Computed values

| Formula | Symmetry | System | Functional | Remark | Result |
|---|---|---|---|---|---|
| B2 AlRh | Pm$\bar{3}$m | biaxial ε$_∥$ = -3%, (110) plane | CHGNet 0.3.0 (machine-learned potential) | - | average volume per atom 13.2 Å^3/atom |
| B$_4$PAs$_2$Sb | Pmm2 | biaxial ε$_∥$ = +0.5%, (100) plane | r2SCAN | - | lowest Γ-point phonon frequency excluding acoustic modes (imaginary reported as negative) 125.5 cm^-1; average lattice thermal conductivity at room temperature 205.9 W/(m K); average lattice thermal conductivity of the isotopically pure crystal at room temperature 243.8 W/(m K) |
| Ga$_2$Te$_2$S | Cc | - | PET-OMat-S (machine-learned potential) | - | average volume per atom 31.4 Å^3/atom |
| PtK$_2$ | Fm$\bar{3}$m | - | HSE06 | doubtful: two programs disagree under PBEsol | average volume per atom 37.6 Å^3/atom |
| AgCu$_2$Nb | P4/mmm | - | WC | - | electronic DOS in a window of about ±0.2 eV centered on the Fermi energy 0.611 states/eV per atom; Fermi-surface average of v$_F$ 4.656 10⁵ m/s |
| AsSeCl | P2$_1$/m | - | rev-vdW-DF2 | - | CBM effective mass 0.29 m_0 |
| Pd$_{10}$MoTa | C2/m | - | PBEsol | - | electronic DOS in a window of about ±0.4 eV centered on the Fermi energy 0.720 states/eV per atom; G$_H$ 90.61 GPa; Hill Young's modulus E$_H$ 238.9 GPa; Hill-averaged Poisson ratio 0.318; speed of sound (longitudinal, polycrystalline) 5.193 km s⁻¹; v$_t$ (polycrystal) 2.680 km s⁻¹ |
| NiLaCa | I4mm | - | LDA (VWN) | - | electronic DOS in a window of about ±0.2 eV centered on the Fermi energy 1.155 states/eV per atom |
| NbAlCo4 | F-43m | - | LDA (VWN) | - | electronic DOS in a window of about ±0.2 eV centered on the Fermi energy 1.221 states/eV per atom |
| P$_2$S$_3$ | Pnma | - | r2SCAN+D3(BJ) | - | lowest Γ-point phonon frequency excluding acoustic modes (imaginary reported as negative) -106.4 cm^-1 |
| In$_3$AlP$_3$Sb | Pm | [100] axis strained uniaxially by -1.2% | HSE06 | - | calculated E$_{gap}$ 0.95 eV |
| Rb6H4IBr | C2/m | - | DD-r2SCANH | - | calculated E$_{gap}$ 5.97 eV |